DFT results

Crystal & Space group & System & Theory & Result \\
\hline
rhombohedral ScBiFe$_{2}$O$_{6}$ & R3 & - & PBE & net moment 0.6 μB per atom \\
monoclinic manganous bromide & C2/m & (001) biaxial strain, ε = +0.8% & LDA & net moment 0.0 μB per atom \\
hexagonal HfWN$_{2}$ & P$\bar{6}$m2 & under 2 GPa & r²SCAN & density of states within about 0.2 eV of the Fermi level 0.198 states/eV per atom; mean Fermi velocity 2.871 10⁵ m/s \\
AuCuV2Se4 & P-6m2 & at 15 GPa & PBE & change in volume -14.72 % \\
monoclinic Mo$_{4}$Se$_{5}$S$_{3}$ & Cm & -0.5% uniaxial strain parallel to [010] & r²SCAN+D3(BJ) & lattice constant a 11.27 Å; lattice constant b 6.473 Å; lattice constant c 7.466 Å; density 6.209 g/cm³; mean distance to the nearest neighbour 2.450 Å; shortest distance from Mo to its first shell of neighbours 2.396 Å \\
trigonal TiSiCSn & P3m1 & - & PBE & energy of formation 0.6 eV per atom \\
TiWAl & Fmm2 & -0.8% uniaxial strain along [010] & PET-MAD-S 1.6 (machine-learned potential) & energy relative to the unstrained cell 0.755 meV/atom; uniaxial stress, positive in tension -1.878 GPa \\
orthorhombic In$_{2}$AlN$_{3}$ & Imm2 & -1.2% uniaxial strain parallel to [001] & LDA & calculated smallest direct gap 0.609 eV \\